Calculations on ZrTi2VC4 (No. 47) (-1.2% (001) biaxial strain) with PET-MAD-S 1.6 (machine-learned potential) yield a V/N of 10.5 Å^3/atom.

With WC, we obtain for kagome LuMn6Sn6 (+2% (0001) biaxial strain) a magnetic moment per atom of 1.06 μB per atom.